DFT results

Within vdW-DF-cx, MgS2(11-20) surface (R-3m, #166) (thickness t = 5.9 Å) (remark: doubtful: it includes the strain energy of another functional's geometry) is found to have a surface energy of 0.83 J m⁻².
The (110) surface of monoclinic CoGe (C2/m) (7.1 Å film) was studied in RPBE (remark: doubtful: it includes the strain energy of another functional's geometry), where its surface energy equals 1.34 J m⁻².
Within PET-OMAD-S (machine-learned potential), ZrPtGe2(100) surface (Pmn21, #31) (thickness t = 6.1 Å) is found to have a surface energy of 1.35 J m⁻².
Hf4N3(100) surface (I4/mmm, #139) (thickness t = 9.0 Å) was studied in DFT-PBEsol, where its surface energy equals 1.82 J m⁻².
YCu(110) surface (Pm-3m, #221) (thickness t = 4.8 Å) was studied in DFT-PBEsol, where its surface energy equals 1.16 J m⁻².
PtPdSi(100) surface (I-4m2, #119) (thickness t = 6.0 Å) was studied in vdW-DF-cx (remark: doubtful: it includes the strain energy of another functional's geometry), where its surface energy equals 1.65 J m⁻².
BaFe2S4(100) surface (I4/m, #87) (thickness t = 7.3 Å) was studied in DFT-PBE (remark: doubtful: it includes the strain energy of another functional's geometry), where its surface energy equals 0.14 J m⁻².
The (010) surface of TiMo2 (Fmmm) (6.9 Å film) was studied in EAM (force field), where its surface energy equals 1.90 J m⁻².
In4S5Se(100) surface (C2, #5) (thickness t = 14.6 Å) was studied in DFT-PBE, where its surface energy equals 0.33 J m⁻².
fct CoPt(110) surface (thickness t = 5.6 Å) was studied in DFT-PBEsol, where its surface energy equals 2.63 J m⁻².
Within DFT-PBE, Pb6SSe2Te3(010) surface (C2/m, #12) (thickness t = 6.6 Å) (remark: doubtful: it includes the strain energy of another functional's geometry) is found to have a surface energy of 0.42 J m⁻².
Within MACE-MPA-0 (machine-learned potential), Ti3NbCN3(010) surface (Cm, #8) (thickness t = 7.5 Å) is found to have a surface energy of 2.63 J m⁻².
Within revPBE, the (010) surface of Sb4S3Te3 (C2/m) (4.1 Å film) (remark: doubtful: it includes the strain energy of another functional's geometry) is found to have a surface energy of 0.10 J m⁻².
The (100) surface of ZrTi4N5 (C2/m) (8.8 Å film) was studied in DFT-PBEsol, where its surface energy equals 2.87 J m⁻².
Within DFT (LDA), the (110) facet of periclase (magnesium monoxide) (thickness t = 14.9 Å) (remark: doubtful: it includes the strain energy of another functional's geometry) is found to have a surface energy of 2.63 J m⁻². Measurements on MgO (Fm-3m) find a mean surface energy of 1 J/m² (298 K, in vacuum).
The (110) surface of Co (Fm-3m) (7.4 Å film) was studied in PET-OMat-S (machine-learned potential), where its surface energy equals 2.50 J m⁻². Measurements on Co (Fm-3m) find a mean surface energy of 2.282 J/m² (high temperature, near melting point).
The (001) surface of InGaAlN3 (P21) (4.9 Å film) was studied in DFT-PBE (remark: doubtful: it includes the strain energy of another functional's geometry), where its surface energy equals 1.98 J m⁻².
Within EAM (force field), the (100) surface of D022 TaAl3 (I4/mmm) (7.7 Å film) is found to have a surface energy of 1.04 J m⁻².
Within DFT-PBEsol, Hg6SeTe5(010) surface (Cm, #8) (thickness t = 6.8 Å) is found to have a surface energy of 0.21 J m⁻².
alpha-thorium(110) surface (thickness t = 10.5 Å) was studied in WC (remark: doubtful: it includes the strain energy of another functional's geometry), where its surface energy equals 1.45 J m⁻².
Within MACE-MPA-0 (machine-learned potential), the (110) facet of β-brass (CuZn) (Pm-3m, #221) (thickness t = 8.2 Å) is found to have a surface energy of 1.02 J m⁻².
The (100) surface of Ni2InBi (Pmn21) (4.0 Å film) was studied in SevenNet-l3i5 (machine-learned potential), where its surface energy equals 0.43 J m⁻².
Within PET-MAD-S 1.6 (machine-learned potential), the (100) surface of FeB-type TiSi (Pnma) (12.9 Å film) is found to have a surface energy of 2.66 J m⁻².
The (110) surface of HfGeTe4 (Cmc21) (7.7 Å film) was studied in DFT (LDA) (remark: doubtful: it includes the strain energy of another functional's geometry), where its surface energy equals 0.69 J m⁻².
Rh2O3(II)-type aluminum(III) oxide(100) surface (thickness t = 10.6 Å) was studied in DFT-PBE, where its surface energy equals 1.30 J m⁻². As measured, Al2O3 (phase not stated) has a mean surface energy of 0.9 J/m².
Within DFT-PBE, the (001) facet of BiSeCl (bismuth selenide chloride) (Pnma, #62) (thickness t = 11.7 Å) is found to have a surface energy of 0.07 J m⁻².
Within PW91, the (100) surface of LiAlBr4 (Cmmm) (8.4 Å film) (remark: doubtful: it includes the strain energy of another functional's geometry) is found to have a surface energy of 0.26 J m⁻².
Within DFT-PBEsol, RuAl2(100) surface (I4/mmm, #139) (thickness t = 15.6 Å) is found to have a surface energy of 2.71 J m⁻².
Within PET-OMat-S (machine-learned potential), Ti4CoAlN2(11-20) surface (P-6m2, #187) (thickness t = 5.9 Å) is found to have a surface energy of 2.05 J m⁻².
CoNiAl2(010) surface (Pmc21, #26) (thickness t = 9.8 Å) was studied in DFT-r2SCAN (remark: doubtful: it includes the strain energy of another functional's geometry), where its surface energy equals 2.07 J m⁻².
MnCoF4(100) surface (Cmmm, #65) (thickness t = 10.1 Å) was studied in PET-OMat-S (machine-learned potential) (remark: not the ground state), where its surface energy equals 0.55 J m⁻².
The (110) facet of Pt (platinum) (Fm-3m, #225) (thickness t = 5.6 Å) was studied in MEAM (force field), where its surface energy equals 2.23 J m⁻². In the lab, Pt (Fm-3m) shows a mean surface energy of 2.28 J/m² (solid at melting point).